Computed values

According to LDA, TaNbV2Se10 (Cm) (remark: doubtful: it includes the strain energy of another functional's geometry) has an energy relative to the composition-weighted average of TaVSe$_5$ and NbVSe$_5$ in their Pm forms of -0.146 meV atom⁻¹.